Ba4Y3F17 (space group R-3), (0001) surface by DFT (r2SCAN) -> specific surface energy 0.5 J/m^2
BeZnGe2As4 (space group I-4), (211) surface by DFT (r2SCAN) -> specific surface energy 0.8 J/m^2
rhombohedral CaBa2B2N4 (space group R-3m), (02-21) slab by DFT (r2SCAN) (remark: perhaps lowered by a distortion) -> specific surface energy 1.0 J/m^2
trigonal SnZnP2 (space group P31m), (2-1-11) slab by r2SCAN+rVV10 (remark: may be polar) -> specific surface energy 1.0 J/m^2
Bi2Te3-type In2Te3, (01-12) slab by r2SCAN+rVV10 (remark: perhaps lowered by a distortion) -> specific surface energy 0.3 J/m^2
YZn2 (space group P6/mmm), (0001) surface by DFT (r2SCAN) -> specific surface energy 1.3 J/m^2
tetragonal AlGa2N3 (space group P-4m2), (100) slab by DFT (r2SCAN) -> specific surface energy 2.2 J/m^2
rhombohedral Th5N4H8 (space group R-3m), (0001) slab by DFT (r2SCAN) -> specific surface energy 0.5 J/m^2
trigonal Rh4Zr8B19 (space group P-3m1), (0001) slab by DFT (r2SCAN) -> specific surface energy 1.9 J/m^2
monoclinic ZnCu2SiS4 (space group C2/m), (101) slab by r2SCAN+rVV10 (remark: perhaps lowered by a distortion) -> specific surface energy 0.3 J/m^2
tetragonal Zr4SrBa3O11Te (space group P4/nmm), (111) slab by DFT (r2SCAN) -> specific surface energy 1.0 J/m^2
tetragonal Al8F25 (space group P-42m), (211) slab by DFT (r2SCAN) (remark: may be polar) -> specific surface energy 0.9 J/m^2
YSI (space group R3m), (11-20) surface by r2SCAN+rVV10 -> specific surface energy 0.7 J/m^2
monoclinic TiO7N2 (space group C2/c), (130) slab by r2SCAN+U+rVV10 -> specific surface energy 0.1 J/m^2
monoclinic Ta8Zr3C7 (space group C2/m), (10-1) slab by DFT (r2SCAN) -> specific surface energy 2.3 J/m^2
hexagonal Mo3KSe3 (space group P6_3/m), (10-10) slab by r2SCAN+rVV10 -> specific surface energy 0.3 J/m^2
cubic PbOs4Sb12 (space group Im-3), (110) slab by DFT (r2SCAN) -> specific surface energy 0.9 J/m^2
cubic RhZrGe (space group F-43m), (210) slab by DFT (r2SCAN) -> specific surface energy 1.4 J/m^2
tetragonal Al6TiSc2 (space group I4_1/amd), (112) slab by DFT (r2SCAN) -> specific surface energy 1.6 J/m^2
orthorhombic Au3Cu7Pt2Y (space group Imm2), (010) slab by DFT (r2SCAN) -> specific surface energy 1.3 J/m^2
orthorhombic IrAc2N3 (space group Immm), (101) slab by r2SCAN+rVV10 -> specific surface energy 1.6 J/m^2
tetragonal La3CS2 (space group I4/mmm), (001) slab by r2SCAN+rVV10 -> specific surface energy 0.5 J/m^2
Ni3B (space group Pnma), (101) surface, no spin by r2SCAN+rVV10 -> specific surface energy 2.8 J/m^2
La2Mo3O12 (space group P-421m), (102) surface by DFT (r2SCAN) (remark: perhaps lowered by a distortion) -> specific surface energy 0.6 J/m^2
orthorhombic Ru2CaB2 (space group Fddd), (010) slab by DFT (r2SCAN) -> specific surface energy 1.8 J/m^2
orthorhombic Cu2NiCeLa (space group Cmcm), (111) slab by DFT (PBEsol) -> specific surface energy 1.1 J/m^2
orthorhombic VPaO5 (space group Pbcm), (100) slab by DFT (r2SCAN) -> specific surface energy 0.8 J/m^2
tetragonal Sr4NaO4F (space group I4/m), (110) slab by DFT (r2SCAN) -> specific surface energy 0.7 J/m^2
LiNbO3-type TiZnO3 (space group R3c), (10-14) slab by DFT (r2SCAN) -> specific surface energy 1.3 J/m^2
YCo4B4 (space group P42/nmc), (211) surface by DFT (r2SCAN) -> specific surface energy 2.4 J/m^2
orthorhombic Sn2NaI5 (space group Cmcm), (110) slab by DFT (r2SCAN) -> specific surface energy 0.1 J/m^2
triclinic Zr9Cs4N12 (space group P-1), (001) slab by r2SCAN+rVV10 -> specific surface energy 0.1 J/m^2